Computed values

When C on Si's site in beta-Si3N4 (P63/m) (net spin 1 μB at charge -3 and 0 μB at charge -4) is calculated with r²SCAN (remark: one charge is never the lowest (negative U); it has rearranged away from the named sites; the same atoms are lower as another defect; an unsure charge correction), the mass-weighted lattice relaxation ΔQ between the -3 and -4 charge states is 4.77 amu^½ Å and the largest atom displacement on changing charge state, -3/-4 is 0.59 Å. We ran LAK on r2SCAN geometries on AlSb:C (F-43m, [C] = 1.1×10²¹ cm⁻³, 6.25% of the Sb sublattice) (periodic array of neutral dopants, at the undoped r2SCAN+rVV10 lattice, no spin-orbit coupling) (remark: not checked against measurements) and found that its number of free holes per dopant atom is 1.